Calculated properties

- gaseous WCl(NH2), name: amidochlorotungsten: ωB97M-V//ωB97X-D3(BJ) (remark: not checked against measurements) anion vertical detachment energy 1.46 eV
- gaseous SiBr(NMe2)3, name: bromotris(dimethylamino)silane: B2GP-PLYP-D3(BJ)//ωB97X-D3(BJ) (remark: not checked against measurements; the ion is at best metastable) anion vertical detachment energy 1.71 eV
- gaseous MoCl2(CO)3, name: tricarbonyldichloromolybdenum: r2SCAN-D4//ωB97X-D3(BJ) (remark: not checked against measurements) anion vertical detachment energy 3.86 eV
- gaseous RhMe, name: methylrhodium: B2GP-PLYP-D3(BJ)//ωB97X-D3(BJ) (remark: not checked against measurements; spin-contaminated) anion vertical detachment energy 0.65 eV
- gaseous OsCl3, name: osmium trichloride: CCSD(T)//ωB97X-D3(BJ) (remark: not checked against measurements; includes a large, rough spin-orbit shift) anion vertical detachment energy 3.14 eV
- gaseous CoEt(CO)3, name: tricarbonyl(ethyl)cobalt: PBE0-D3(BJ)//ωB97X-D3(BJ) (remark: not checked against measurements) anion vertical detachment energy (the anion is rearranged) 2.45 eV
- gaseous CH3CCl3, name: 1,1,1-trichloroethane: ωB97M-V//ωB97X-D3(BJ) (remark: not checked against measurements; spin-contaminated) anion vertical detachment energy (the anion is in loosely held pieces) 3.98 eV
- gaseous Ru(acac)(CO), name: (acetylacetonato)(carbonyl)ruthenium: PBE0-D3(BJ)//ωB97X-D3(BJ) (remark: not checked against measurements; a ground state's spin is unsure; not a one-electron transition, so may not be a spectrum's first strong band) anion vertical detachment energy 1.77 eV
- gaseous MnCl(CO)2, name: dicarbonylchloromanganese: B2GP-PLYP-D3(BJ)//ωB97X-D3(BJ) (remark: not checked against measurements; a ground state's spin is unsure; spin-contaminated) anion vertical detachment energy 2.06 eV
- gaseous Ir(OMe)2, name: dimethoxoiridium: CCSD(T)//ωB97X-D3(BJ) (remark: not checked against measurements) anion vertical detachment energy 2.15 eV
- gaseous C2H3Cl, name: chloroethylene: CCSD(T)//ωB97X-D3(BJ) (remark: not checked against measurements; not a one-electron transition, so may not be a spectrum's first strong band; the ion is at best metastable) anion vertical detachment energy (the anion is in loosely held pieces) 3.86 eV
- gaseous BF3(SMe2), name: (dimethyl sulfide)trifluoroboron: ωB97M-V//ωB97X-D3(BJ) (remark: not checked against measurements; spin-contaminated) anion vertical detachment energy (the anion is in loosely held pieces) 4.04 eV
- gaseous SiF3(NEt2), name: (diethylamino)trifluorosilane: ωB97M-V//ωB97X-D3(BJ) (remark: not checked against measurements; the ion is at best metastable) anion vertical detachment energy 1.61 eV
- gaseous BH3(PH3), name: trihydrido(phosphine)boron: ωB97M-V//ωB97X-D3(BJ) (remark: not checked against measurements; the ion is at best metastable) anion vertical detachment energy (the anion is in loosely held pieces) 2.54 eV
- gaseous HfF4(OMe2), name: (dimethyl ether)tetrafluorohafnium: r2SCAN-D4//ωB97X-D3(BJ) (remark: not checked against measurements; the ion is at best metastable) anion vertical detachment energy 1.71 eV
- gaseous Fe(acac)2, name: bis(acetylacetonato)iron: B2GP-PLYP-D3(BJ)//ωB97X-D3(BJ) (remark: not checked against measurements; not a one-electron transition, so may not be a spectrum's first strong band) anion vertical detachment energy 0.38 eV
- gaseous Al(OH2), name: aquaaluminium: ωB97M-V//ωB97X-D3(BJ) (remark: not checked against measurements) anion vertical detachment energy (the anion is rearranged) 1.36 eV
- gaseous Ir(C5Me5)(CO)2, name: dicarbonyl(pentamethylcyclopentadienyl)iridium: PBE0-D3(BJ)//ωB97X-D3(BJ) (remark: not checked against measurements; the ion is at best metastable) anion vertical detachment energy 0.99 eV
- gaseous Zn(dmae)2, name: bis(2-dimethylaminoethoxo)zinc: B2GP-PLYP-D3(BJ)//ωB97X-D3(BJ) (remark: not checked against measurements; the ion is at best metastable) anion vertical detachment energy 0.60 eV
- gaseous SiHCl3, name: trichlorosilane (TCS): ωB97M-V//ωB97X-D3(BJ) (remark: not checked against measurements) anion vertical detachment energy 2.61 eV
- gaseous CH2=C=O, name: ketene: PBE0-D3(BJ)//ωB97X-D3(BJ) (remark: not checked against measurements; the ion is at best metastable) anion vertical detachment energy 1.11 eV
- gaseous BCl2(OtBu), name: (tert-butoxy)dichloroborane: r2SCAN-D4//ωB97X-D3(BJ) (remark: not checked against measurements; the ion is at best metastable) anion vertical detachment energy 1.44 eV
- gaseous Mo(NtBu)(NMe2)2, name: (tert-butylimido)bis(dimethylamido)molybdenum: PBE0-D3(BJ)//ωB97X-D3(BJ) (remark: not checked against measurements) anion vertical detachment energy 0.55 eV
- gaseous ZnHI, name: hydridoiodozinc: PBE0-D3(BJ)//ωB97X-D3(BJ) (remark: not checked against measurements; probably a little low, as the bonds to iodine come out too short) anion vertical detachment energy 1.52 eV